First-principles data

[HISS] substitutional F at the O site in low-density amorphous InGaZnO₄ (ρ = 4.75 g/cm³), O site with d(O–Ga) = 1.82 Å and d(O–In) = 2.06, 2.11 Å in the defect-free cell (remark: a learned potential made the glass; not checked against measurements; one site in one model): Fermi level, counted upwards from the conduction band minimum, at which the ion takes two electrons and parts into a neutral O vacancy and a distant ion (charge +1) = 0.05 eV